{"formula": "hexagonal scandium zirconium nitride Sc4ZrN5", "sg": "P63/mmc, #194", "xc": "r2SCAN", "bulk modulus B [GPa]": 222}
{"formula": "cubic nickel titanium antimonide Ni2TiSb", "sg": "Fm-3m, #225", "xc": "r2SCAN", "bulk modulus B [GPa]": 172}
{"formula": "orthorhombic cesium zinc beryllium telluride Cs2Zn2BeTe4", "sg": "Ibam, #72", "xc": "r2SCAN", "bulk modulus B [GPa]": 23}
{"formula": "trigonal Sc-Cu-Be compound Sc4Cu7Be", "sg": "P-3m1, #164", "xc": "r2SCAN", "bulk modulus B [GPa]": 114}
{"formula": "monoclinic thorium palladium germanide Th3Pd2Ge4", "sg": "C2/m, #12", "xc": "r2SCAN", "bulk modulus B [GPa]": 118}
{"formula": "HfAsSe", "sg": "P4/nmm", "xc": "r²SCAN+rVV10", "bulk modulus B [GPa]": 115}
{"formula": "KCu2TaS4", "sg": "Ama2", "xc": "r2SCAN", "bulk modulus B [GPa]": 24}
{"formula": "monoclinic copper nickel telluride Cu2NiTe2", "sg": "P21/m, #11", "xc": "r2SCAN", "bulk modulus B [GPa]": 61}
{"formula": "cubic calcium nickel silicide Ca6Ni16Si7", "sg": "Fm-3m, #225", "xc": "r2SCAN", "bulk modulus B [GPa]": 129}
{"formula": "orthorhombic barium cadmium telluride BaCdTe2", "sg": "Pnma, #62", "xc": "r2SCAN", "bulk modulus B [GPa]": 28}
{"formula": "rhombohedral titanium cobalt silicide Ti4Co7Si4", "sg": "R3m, #160", "xc": "r2SCAN", "bulk modulus B [GPa]": 209}
{"formula": "cubic Lu-Cu-Ag compound LuCu4Ag", "sg": "F-43m, #216", "xc": "LDA", "bulk modulus B [GPa]": 149}